Computed values

| Crystal | Space group | Functional | Result |
|---|---|---|---|
| Ru3Ir5 | Pmm2, no. 25 | DFT-r2SCAN | electronic density of states N(E_F) with SO coupling 0.93 per eV per atom; spin-orbit-corrected cohesive energy E_coh 6.28 eV/atom |
| Ti2NbAuC | P4/mmm | DFT-r2SCAN | electronic density of states N(E_F) with SO coupling 0.77 per eV per atom |
| Na4InPu3S8 | R-3m, no. 166 | DFT-r2SCAN | electronic density of states N(E_F) with SO coupling 0.10 per eV per atom |
| Hf6AuAl2 | P-62m, no. 189 | DFT-r2SCAN | electronic density of states N(E_F) with SO coupling 0.66 per eV per atom |
| Zr2TaAg | Pmmm | DFT-r2SCAN | electronic density of states N(E_F) with SO coupling 0.81 per eV per atom |
| Sr3CaPt2 | C2/m | DFT-r2SCAN | electronic density of states N(E_F) with SO coupling 0.32 per eV per atom |
| La4IrSn2 | C2/m, no. 12 | DFT-r2SCAN | electronic density of states N(E_F) with SO coupling 0.95 per eV per atom |
| SrPt2Zn2 | I4/mmm, no. 139 | DFT-r2SCAN | electronic density of states N(E_F) with SO coupling 0.36 per eV per atom |
| CrRhIr | I4mm, no. 107 | DFT-r2SCAN | electronic density of states N(E_F) with SO coupling 0.86 per eV per atom; spin-orbit-corrected cohesive energy E_coh 5.20 eV/atom |
| ordered Hf2.5Zr0.5C2 | C2/m, no. 12 | DFT-r2SCAN | electronic density of states N(E_F) with SO coupling 0.59 per eV per atom; spin-orbit-corrected cohesive energy E_coh 7.46 eV/atom |
| Ca3Ag2Au | Cmmm, no. 65 | DFT-r2SCAN | electronic density of states N(E_F) with SO coupling 0.67 per eV per atom |
| Mg4In7Bi | C2/m | DFT-r2SCAN | electronic density of states N(E_F) with SO coupling 0.37 per eV per atom |
| MgPt2 | C2/m | DFT-r2SCAN | electronic density of states N(E_F) with SO coupling 0.57 per eV per atom; spin-orbit-corrected cohesive energy E_coh 4.67 eV/atom |
| Ni5Te | C2/m, no. 12 | DFT-r2SCAN | electronic density of states N(E_F) with SO coupling 0.94 per eV per atom |
| Mg2IrSi | P6_3/mmc, no. 194 | DFT-r2SCAN | electronic density of states N(E_F) with SO coupling 0.19 per eV per atom; spin-orbit-corrected cohesive energy E_coh 4.25 eV/atom |
| YAu2ZnGa | I-4m2 | DFT-r2SCAN | electronic density of states N(E_F) with SO coupling 0.43 per eV per atom |
| MgHfZn4 | P6/mmm | DFT-r2SCAN | electronic density of states N(E_F) with SO coupling 0.27 per eV per atom; spin-orbit-corrected cohesive energy E_coh 2.51 eV/atom |
| Mg8Ir2Zn | C2/m, no. 12 | DFT-r2SCAN | electronic density of states N(E_F) with SO coupling 0.26 per eV per atom; spin-orbit-corrected cohesive energy E_coh 2.77 eV/atom |
| TaNbPdAu | P4mm, no. 99 | DFT-r2SCAN | electronic density of states N(E_F) with SO coupling 1.00 per eV per atom |
| HfZr2Pt2 | P4/mbm, no. 127 | DFT-r2SCAN | electronic density of states N(E_F) with SO coupling 0.99 per eV per atom; spin-orbit-corrected cohesive energy E_coh 6.42 eV/atom |
| ordered IrGa0.5Al0.5 | Fm-3m, no. 225 | DFT-r2SCAN | electronic density of states N(E_F) with SO coupling 0.23 per eV per atom |
| Ag2SiTe3 | Imm2, no. 44 | r2SCAN+rVV10 | electronic density of states N(E_F) with SO coupling 0.10 per eV per atom |
| CaAuGe2 | Cmcm, no. 63 | DFT-r2SCAN | electronic density of states N(E_F) with SO coupling 0.28 per eV per atom |
| Y3Ir2PdAl3 | P-62m, no. 189 | DFT-r2SCAN | electronic density of states N(E_F) with SO coupling 0.55 per eV per atom |
| MgHfIrCu | F-43m | DFT-r2SCAN | electronic density of states N(E_F) with SO coupling 0.54 per eV per atom; spin-orbit-corrected cohesive energy E_coh 5.02 eV/atom |
| GaNb2Te4 | C2/m, no. 12 | r2SCAN+rVV10 | electronic density of states N(E_F) with SO coupling 0.37 per eV per atom |
| AuSn3As | C2/m, no. 12 | r2SCAN+rVV10 | electronic density of states N(E_F) with SO coupling 0.36 per eV per atom |
| Ni5Rh5Ir2 | C2/m, no. 12 | DFT-r2SCAN | electronic density of states N(E_F) with SO coupling 1.31 per eV per atom; spin-orbit-corrected cohesive energy E_coh 5.13 eV/atom |
| Rb2PuSnTe4 | P2/m, no. 10 | r2SCAN+rVV10 | electronic density of states N(E_F) with SO coupling 0.64 per eV per atom |
| HfTiPt6 | P4/mmm | DFT-r2SCAN | electronic density of states N(E_F) with SO coupling 0.13 per eV per atom; spin-orbit-corrected cohesive energy E_coh 6.20 eV/atom |
| La4RuSn | C2/c | DFT-r2SCAN | electronic density of states N(E_F) with SO coupling 0.77 per eV per atom |
| SrIr3Sn2 | P6/mmm, no. 191 | DFT-r2SCAN | electronic density of states N(E_F) with SO coupling 0.41 per eV per atom |